Computed values

HLE17 predicts that Mg2BrI3 (Pm) has a theoretical direct band gap of 4.539 eV.

HSE06 gives RbIn4I5 (I4/m) (+0.75% biaxial strain in the (001) plane) a lowest optical phonon frequency at Γ (imaginary shown as negative) of 18.47 cm⁻¹.